Calculated properties

In the lab, SrAl4O7 (C2/c) shows an optical gap of 5.11 eV (powder, doped with 15% Dy3+, combustion synthesis, UV absorption). Within HSE06, a vanadium substitutional on Sr in strontium dialuminate (C2/c, #15) (1 in 4) is found to have a computed largest E$_g$ near the Fermi energy of 3.700 eV, a computed HOMO-LUMO energy gap ΔE$_{HL}$ of 3.700 eV, a net spin magnetisation per cell of 3 μB and a maximum spin magnetic moment on a single atom of 2.538 μB.